First-principles data

At the PET-OMAD-S (machine-learned potential) level, Zr5Al2C3 (space group R-3m) shows a frequency of the lowest Γ-point optical mode (negative values denote imaginary frequencies) of 56.54 cm^-1. At the TASK level, Zn₄MgSe₂Te₃ (space group No. 160) shows a calculated direct band gap of 2.005 eV. According to PET-OMat-S (machine-learned potential), Ni₅CoFe₂ (space group No. 47) has a shear modulus (VRH average) of 95.31 GPa, a VRH-averaged elastic modulus E of 241.9 GPa, a Voigt-Reuss-Hill Poisson ratio ν_VRH of 0.269, a vL (polycrystal) of 5.870 km/s, a transverse sound velocity vt of the polycrystalline aggregate of 3.299 km/s and a Debye temperature ΘD from the average sound velocity of 491.4 K. At the PBEsol level, Pd₃Co₃Fe (space group No. 160) shows an atomic volume of 12.6 Å³/atom. At the PET-OMat-S (machine-learned potential) level, Mg3BN3 (space group P63/mmc) shows a second-order elastic constant C44 of 10.66 GPa, a Voigt-Reuss-Hill Poisson ratio ν_VRH of 0.383, a vL (polycrystal) of 7.547 km/s, a transverse sound velocity vt of the polycrystalline aggregate of 3.286 km/s and a Debye temperature ΘD from the average sound velocity of 474.0 K. According to SG4, HgIn₄Se₃ (space group No. 13) has a mean density of states in a window of roughly ±0.4 eV centred on EF of 0.318 states/eV per atom. At the LDA level, In₂NiAg₃Au₂ (space group No. 38) (remark: doubtful: it includes the strain energy of another functional's geometry) shows a formation energy per atom of -0.02 eV atom⁻¹. At the PBEsol level, InAu₂Ti₃ (space group No. 123) (under 4 GPa) shows an a-axis length of 2.901 Å, a unit-cell parameter c of 11.82 Å, a volumetric mass density of 10.89 g cm⁻³, a mean NN distance of 2.809 Å, a shortest In–neighbor distance in the first coordination shell of 2.901 Å and a maximum first-shell In–neighbour separation r_max of 2.941 Å. According to PBEsol, Al₃Y₉SO₂ (space group No. 164) (under uniaxial strain of +1.5% in the [0001] direction) has a mean density of states in a window of roughly ±0.4 eV centred on EF of 0.603 states/eV per atom, an energy relative to the unstrained structure of 1.606 meV/atom and a uniaxial stress (+ tensile, − compressive) of 1.474 GPa. At the HSE06 level, AlCsSe₂ (space group No. 15) shows a calculated direct band gap of 3.771 eV, a shear modulus (VRH average) of 6.55 GPa, a VRH-averaged elastic modulus E of 16.82 GPa, a Voigt-Reuss-Hill Poisson ratio ν_VRH of 0.283, a vL (polycrystal) of 2.417 km/s and a transverse sound velocity vt of the polycrystalline aggregate of 1.329 km/s. According to PBEsol, Mn₂LaSi₂N (space group No. 65) has a maximum first-shell N–neighbour separation r_max of 1.975 Å. According to SevenNet-0 (machine-learned potential), HgAg₂SiSe₄ (space group No. 31) (remark: without LO-TO splitting) has a highest Γ-point phonon frequency of 388 cm^-1. According to GFN1-xTB (tight binding), MoSe2 (space group P-6m2) (at 2 GPa) (remark: doubtful: it relaxed to a cell whose proportions differ from the given one's by over 8%) has a calculated direct band gap of 1.252 eV. When MoSe2 (2H, P63/mmc) at ambient pressure is measured, the smallest direct gap is 1.69 eV (single crystal, 77 K, A exciton series limit, E perpendicular to c, exciton absorption series). At the SevenNet-l3i5 (machine-learned potential) level, CsTlRuCl6 (space group F-43m) shows a formation energy per atom of -1.06 eV atom⁻¹. At the WC level, PtCoMnHf (space group No. 47) shows a mean density of states in a window of roughly ±0.2 eV centred on EF of 0.625 states/eV per atom, an average band velocity magnitude at EF of 3.648 10⁵ m/s, a spin polarisation in the vicinity of the Fermi level of -63.55 % and a max. atomic spin moment ms of 3.082 μB. At the LDA level, pyrite-type GeN₂ (under uniaxial strain of -2% in the [111] direction) (remark: doubtful) shows a hole effective mass (harmonic mean over directions) of 0.486 m_e.